{"formula": "Cu (copper)", "sg": "Fm-3m", "case": "substitutional vanadium", "xc": "RPBE", "local magnetic moment of the V defect atom, positive when parallel to the cell's total moment [μ_B]": 1.95}
{"formula": "Au (gold)", "sg": "Fm-3m", "case": "substitutional vanadium", "xc": "PBEsol", "local magnetic moment of the V defect atom, positive when parallel to the cell's total moment [μ_B]": 2.21}
{"formula": "NiAl (nickel monoaluminide)", "sg": "Pm-3m", "case": "substitutional vanadium on the Ni site", "xc": "PBEsol", "local magnetic moment of the V defect atom, positive when parallel to the cell's total moment [μ_B]": 1.50}